Compound	Symmetry	Method	Au d-band centre (occupied states only) [eV]
PdPtAu	P4/nmm	r2SCAN meta-GGA	-4.08